Simulation summary

| compound | space group | case | theory | remark | result | lab value |
|---|---|---|---|---|---|---|
| alpha-Sn | #227 | [111] axis strained uniaxially by +1.5% | DFT (PBE) | - | near-Fermi-level density of states (DOS, window half-width ≈ 0.2 eV) 0.064 states/eV per atom | - |
| B2 AlCo | Pm-3m | - | DFT (PBEsol) | - | near-Fermi-level density of states (DOS, window half-width ≈ 0.2 eV) 0.466 states/eV per atom; modulus of rigidity (Hill average) 118.9 GPa; E<sub>VRH</sub> 296.3 GPa; elastic modulus C<sub>11</sub> 303.9 GPa; elastic modulus C<sub>12</sub> 139.6 GPa; elastic modulus C<sub>44</sub> 152.4 GPa | Young's modulus 294 GPa (B2) |
| γ′-Fe<sub>4</sub>C | #221 | [110] axis strained uniaxially by +1.6% | DFT (PBE) | - | near-Fermi-level density of states (DOS, window half-width ≈ 0.2 eV) 1.020 states/eV per atom; spin polarisation near the Fermi level -69.69 %; maximum site-projected spin moment 2.799 Bohr magnetons; strain energy 0.783 meV/atom; uniaxial stress (tension positive) 1.779 GPa | - |
| InGaSbAs | #160 | - | r2SCAN meta-GGA | - | near-Fermi-level density of states (DOS, window half-width ≈ 0.2 eV) 0.073 states/eV per atom | - |
| ordered GaAs<sub>0.5</sub>Sb<sub>0.5</sub> | #160 | constrained to the Al<sub>2</sub>AsSb lattice | DFT-LDA | doubtful | near-Fermi-level density of states (DOS, window half-width ≈ 0.2 eV) 0.028 states/eV per atom | - |
| TaSnTe4 | P2/m | - | DFT-LDA | - | near-Fermi-level density of states (DOS, window half-width ≈ 0.2 eV) 0.436 states/eV per atom | - |
| MnGa | #123 | constrained to the TiGa lattice | optB88-vdW | - | near-Fermi-level density of states (DOS, window half-width ≈ 0.2 eV) 0.634 states/eV per atom; Fermi velocity averaged over the Fermi surface 4.207 10⁵ m/s; spin polarisation near the Fermi level -31.50 %; maximum site-projected spin moment 2.974 Bohr magnetons | - |
| WCoCuAl | P4mm | +2% uniaxial strain along [100] | AM05 | - | near-Fermi-level density of states (DOS, window half-width ≈ 0.2 eV) 0.557 states/eV per atom; Fermi velocity averaged over the Fermi surface 3.603 10⁵ m/s | - |
| A15 Nb<sub>3</sub>Ge | #223 | - | DFT-LDA | - | near-Fermi-level density of states (DOS, window half-width ≈ 0.2 eV) 1.435 states/eV per atom | - |
| BiPd | #194 | - | WC | - | near-Fermi-level density of states (DOS, window half-width ≈ 0.2 eV) 0.493 states/eV per atom; Fermi velocity averaged over the Fermi surface 8.207 10⁵ m/s | - |
| simple cubic Sb | - | - | SCAN | doubtful | near-Fermi-level density of states (DOS, window half-width ≈ 0.2 eV) 0.495 states/eV per atom | - |
| B2 AlNi | Pm-3m | on the lattice of AlCu | optB88-vdW | - | near-Fermi-level density of states (DOS, window half-width ≈ 0.2 eV) 0.459 states/eV per atom; Fermi velocity averaged over the Fermi surface 7.038 10⁵ m/s; maximum site-projected spin moment 0.000 Bohr magnetons | - |
| GaSbSTe2 | - | sheet | DFT (PBE) | - | near-Fermi-level density of states (DOS, window half-width ≈ 0.2 eV) 0.329 states/eV per atom | - |
| AuGaSSe | - | sheet | DFT-LDA | - | near-Fermi-level density of states (DOS, window half-width ≈ 0.2 eV) 0.566 states/eV per atom | - |
| RuCoNiSi<sub>6</sub> | #156 | sheared by +3.6% between the [1-100] and [11-20] axes | DFT (PBE) | - | near-Fermi-level density of states (DOS, window half-width ≈ 0.2 eV) 0.374 states/eV per atom; strain energy 3.038 meV/atom; tangential stress 1.829 GPa | - |
| RuAl2Co | Fm-3m | at 5 GPa | AM05 | - | near-Fermi-level density of states (DOS, window half-width ≈ 0.2 eV) 0.512 states/eV per atom; Fermi velocity averaged over the Fermi surface 4.688 10⁵ m/s | - |